Computed values

HgPbSSe (Pmm2) by PBEsol (remark: without LO-TO splitting) => highest optical phonon frequency at Γ 213 cm-1
Cu2 Ga1 In1 O4 (P-6m2, #187), -0.75% uniaxial strain parallel to [0001] by SevenNet-l3i5+D3(BJ) (machine-learned potential) => softest optical mode frequency at q = 0 (negative if unstable) 25.76 cm-1
O5 Sn1 W1 (I4mm, #107) by r2SCAN => formation energy -1.85 eV/atom
C3 Si1 (P-4m2, #115), biaxial ε_∥ = +3%, (001) plane by PBEsol => perpendicular strain ε_⊥ along the (001) normal -1.278 %
CdZn3SO3 (Pm), +1.5% biaxial strain in the (001) plane, other dimensions held by PBEsol => calculated band gap E_g 0.19 eV
Ta4FeTe4Se4 (F-43m) by PBEsol (remark: not the ground state) => total magnetic moment per atom 0.31 Bohr magnetons per atom
Hg2 Se3 Te1 Zn2 (Pm, #6) by PBEsol => calculated density 6.914 g/cm^3, average nearest-neighbor distance 2.518 angstrom, lattice parameter a 6.965 angstrom, unit cell dimension b 4.225 angstrom, lattice parameter c 7.316 angstrom, interaxial angle β in the conventional cell 90.04 degrees
Pd2 Si4 Ti1 Zr1 (Pm, #6), biaxial ε_∥ = +2%, (100) plane by LDA (VWN) => D(E) averaged from about 0.2 eV below to about 0.2 eV above E_F 0.317 states/eV per atom
Nb1 O8 Rb3 (I-42m, #121), keeping the K3NbO8 lattice by PBE => CBM effective mass 2.21 m₀
Ni2 Pd1 Pt2 (Imm2, #44) by LDA => D(E) averaged from about 0.2 eV below to about 0.2 eV above E_F 1.825 states/eV per atom, spin polarisation near the Fermi level -37.99 %, maximum spin magnetic moment on a single atom 0.678 μ_B
N2 Si1 Zn1 (P3m1, #156) by PBE+D2 => formation energy -0.57 eV/atom
Ge1 Hf1 N4 O2 Si2 (P1, #1) by MACE-MPA-0 (machine-learned potential) => softest optical mode frequency at q = 0 (negative if unstable) 98.89 cm-1
B2 N1 P1, atomically thin sheet by PBEsol (remark: without LO-TO splitting) => highest optical phonon frequency at Γ 1245 cm-1
Br6 Cs3 Ho1 (Fm-3m, #225), at 1.5 GPa by PBEsol => maximum spin magnetic moment on a single atom 3.761 μ_B
O1 Sn1 (Pmn21, #31) by LDA (remark: doubtful: it relaxed to a cell whose proportions differ from the given one's by over 8%) => calculated E_g (direct) 1.712 eV; vs observed: O1 Sn1 (P4/nmm): smallest direct gap = 2.5 eV
Cu2GaAlO4 (P-3m1), -1% biaxial strain in the (0001) plane by r2SCAN (remark: doubtful) => orientationally averaged effective hole mass (harmonic average) 2.120 m₀
Cd1 Mg1 O6 Sn2 (R3, #146) by r2SCAN (remark: doubtful: it includes the strain energy of another functional's geometry) => formation energy -1.99 eV/atom
Lu1 O7 Sc1 Si2 (C2, #5), biaxial ε_∥ = +1.6%, (010) plane by PBEsol => strain energy per atom 4.847 meV/atom, mean in-plane normal stress in the tension-positive convention 4.295 GPa
hexagonal BaTiO3 by HSE06+D3(BJ)-ATM => calculated band gap E_g 3.26 eV; vs observed: BaTiO3 (P4mm): band gap = 3.25 eV
B2 Cd1 Cr2 O7 (Pmn21, #31) by PBE+U => formation energy -2.29 eV/atom
Al3 Cu3 Ru4 (C2/m, #12), biaxial ε_∥ = +3%, (001) plane by PET-OMAD-S (machine-learned potential) => cell volume per atom 13.0 A^3/atom
Hg1 Se2 Te2 Zn3 (Pmm2, #25) by r2SCAN (remark: without LO-TO splitting) => highest optical phonon frequency at Γ 210 cm-1
CaF2-type FeSi2 by r2SCAN => calculated band gap E_g 0.00 eV; vs observed: FeSi2 (β, Cmce): band gap = 0.85 eV (direct, approximate)
Al1 In1 Sb2 (R3m, #160) by PBE => K_0 42 GPa
Pb2 S3 Se3 Sn4 (P2/m, #10), under biaxial strain of +1.6% in the (001) plane, other dimensions fixed by PBEsol => strain energy per atom 4.907 meV/atom, mean in-plane normal stress in the tension-positive convention 1.907 GPa
O6 Sc2 Sr1 Zr1 (P4/mmm, #123) by MACE-MPA-0 (machine-learned potential) => softest optical mode frequency at q = 0 (negative if unstable) -247.0 cm-1
Al1 Au1 S2 (P4/mmm, #123) by PBEsol (remark: doubtful: it includes the strain energy of another functional's geometry) => formation energy -0.34 eV/atom
Ge2 Pt5 Si3 (C2/m, #12) by PBEsol => D(E) averaged from about 0.2 eV below to about 0.2 eV above E_F 0.357 states/eV per atom
Ga5 N6 Y1 (Cm, #8) by HSE06@PBE => calculated E_g (direct) 3.003 eV
H3 Mg1 Tl1 (Pm-3m, #221) by HSE06@PBE => calculated band gap E_g 1.41 eV
Al5 As3 P2 (Cm, #8) by GFN1-xTB (tight binding) => softest optical mode frequency at q = 0 (negative if unstable) 62.32 cm-1
Ni3 Pt1 Si4 (Pmc21, #26), +2% uniaxial strain parallel to [100] by PBE => D(E) averaged from about 0.4 eV below to about 0.4 eV above E_F 0.269 states/eV per atom, uniaxial stress σ (positive in tension) 1.943 GPa